Calculated properties

compound  symmetry  case  method  result
monoclinic CsRbK2Au2Sb2  No. 6  (001) plane strained biaxially by -1.5%  r²SCAN  longest distance from Au to its first shell of neighbours 2.659 Å; strain normal to the (001) plane 2.116 %
η-AuSn4  Ccce  +1.6% uniaxial strain along [001]  r²SCAN  longest distance from Au to its first shell of neighbours 2.911 Å; mean transverse strain -0.457 %